With DFT (r2SCAN), we obtain for Sn on In's site next to interstitial H in zinc-blende InP (F-43m) (charge 0, atom: P with 1 H at 1.44 Å, 3 In at 2.55 Å and 1 Sn at 3.11 Å, 1.4 Å from the defect) a net Bader charge on P in the ground state of -0.13 e and a change in P Bader charge relative to the perfect crystal of 0.69 e.
Calculations on interstitial P (P$_{i}$) diffusion in Al (aluminum) (Fm-3m) (at the highest saddle for diffusion in three dimensions, P next to 4 Al) with DFT (r2SCAN) yield a P Bader charge of -2.32 e and a QTAIM atomic basin volume of P of 23.7 Å^3.
Calculations on interstitial Ga in zinc-blende gallium phosphide (charge +3, atom: P with 5 Ga at 2.38 to 2.53 Å, 2.4 Å from the defect) with DFT (r2SCAN) yield a net Bader charge on P in the ground state of -0.89 e and a change in P Bader charge relative to the perfect crystal of -0.09 e.
With DFT (r2SCAN), we obtain for P on Si's site next to S on C's site in 4H-SiC (P63mc) (4H polytype, charge +1, on the Si site with 4 C at 1.88 to 1.89 Å and the C site with 4 Si at 1.88 to 1.90 Å, atom: P with 3 C at 1.81 Å and 3 Si at 2.47 to 2.48 Å, part of the defect) a net Bader charge on P in the ground state of 1.35 e.
With DFT (r2SCAN), we obtain for P on Hf's site in amorphous Hf41Si11N48 (mean over sites) (remark: a learned potential made the glass) a net Bader charge of P of 0.37 e, an atoms-in-molecules (AIM) volume of P of 16.9 Å^3, a local moment on the P atom of 0 μB and a separation of the phosphorus atom from its closest neighbor of 1.84 Å.
With DFT (r2SCAN), we obtain for P bound to a monovacancy in Ti (titanium) (P6$_3$/mmc) (P next to 12 Ti) a P Bader charge of -1.97 e and a QTAIM atomic basin volume of P of 23.4 Å^3.
With DFT (r2SCAN), we obtain for P on Ge's site next to a vacancy of O in alpha-quartz GeO2 (P3121) (charge -1, atom: P with 4 O at 1.48 to 1.59 Å, part of the defect) (remark: the vacancy's electrons may be shared out unevenly) a net Bader charge on P in the ground state of 3.75 e.